Computed values

hexagonal zinc oxide [P63mc], Na interstitial at the c-type screw TD, Burgers vector [0001], line along [0001], lowest core structure found, one defect per 10.4 Å of line | DFT-r2SCAN | nearest-neighbor distance of Na at the dislocation core, charge state +1: 2.19 angstrom | Loewdin partial charge of the sodium atom at the dislocation core, for overall defect charge +1: 0.68 e | distance of the lowest-energy site from the dislocation core centre, charge state +1: 1.1 angstrom | Voronoi excess volume, before segregation, of its most favourable core site at charge +1: 4.8 %